Simulation summary

compound, symmetry, system, method, remark, isotropic part of the ²⁹Si hyperfine tensor [MHz], anisotropic part b of the silicon-29 hyperfine interaction (where A∥ = a + 2b) [MHz]
4H-silicon carbide, -, "oxygen at the carbon position next to a missing carbon atom, 4H polytype, charge -1, spin 1/2, on the hexagonal site of C and the quasi-cubic site of C, about Cs symmetry, nucleus: Si with 3 C at 1.89 to 1.94 Å and 1 Si at 2.30 Å, 2.3 Å from the atom with the most spin", PBEsol on HSE06 geometries, the isotropic part lacks core polarization, 11.9, 0.88
diamond cubic silicon, Fd-3m, "nitrogen substitutional, charge 0, spin 1/2, about C3v symmetry, nucleus: Si with 4 Si at 2.35 Å, 3.73 Å from the atom with the most spin, mean of 3 alike", r2SCAN on HSE06 geometries, the isotropic part lacks core polarization, -33.7, -3.96
alpha-quartz silica, -, "boron in an interstitial position, charge +2, spin 1/2, about C1 symmetry, nucleus: Si with 4 O at 1.58 to 1.77 Å, 2.86 Å from the atom with the most spin", r2SCAN on HSE06 geometries, this charge is never the stable one; the isotropic part lacks core polarization, -48.7, -2.71
disilicon dinitride oxide, Cmc21, "nitrogen-on-oxygen antisite defect next to a missing oxygen atom, charge 0, spin 1/2, about Cs symmetry, nucleus: Si with 3 N at 1.75 to 1.77 Å, 3.02 Å from the atom with the most spin, mean of 2 alike", DD-PBE0 on HSE06 geometries, the isotropic part lacks core polarization, 2.01, -0.51
alpha-alumina, -, "silicon at the aluminum position next to a missing oxygen atom, charge 0, spin 1/2, about C1 symmetry, nucleus: Si with 3 O at 1.78 to 1.93 Å, part of the defect and with the most spin", DD-PBE0 on HSE06 geometries, this charge is never the stable one; the isotropic part lacks core polarization, -1722, -14.9
beta-silicon nitride, -, "manganese at the silicon position, charge +1, spin 1, about Cs symmetry, nucleus: Si with 4 N at 1.72 to 1.76 Å, 3.09 Å from the atom with the most spin, mean of 2 alike", PBEsol on HSE06 geometries, the isotropic part lacks core polarization, -8.98, -1.02
zinc-blende SiGe, F-43m, "hydrogen in an interstitial position, an ordered alloy, charge 0, spin 1/2, about C3v symmetry, nucleus: Si with 4 Ge at 2.40 to 2.41 Å, 6.11 Å from the atom with the most spin, mean of 3 alike", PBEsol on HSE06 geometries, this charge is never the stable one; probably depends on the cell's size; sensitive to the k-mesh; the isotropic part lacks core polarization, -1.52, -1.04